First-principles data

Compound & Symmetry & Theory & m_h* (∥ b) [m0] & m_h* (3° from a) [m0] & Hole mass 3° off the ab-plane normal [m0] \\
\hline
Li2C2O4 (lithium oxalate) & P21/c, no. 14 & r²SCAN & 1.7 & 8.3 & 34 \\